With RPBE-D3//r2SCAN+rVV10, we obtain for amorphous HfO₂ bearing 6.7 OH per nm², with adsorbed HCOOH (undissociated, 0.84 molecules/nm²) (remark: not checked against measurements; one small patch, and a learned potential made the glass; at best metastable, as a reacted form is lower in r2SCAN+rVV10) an adsorption energy (negative if bound) of -0.92 eV.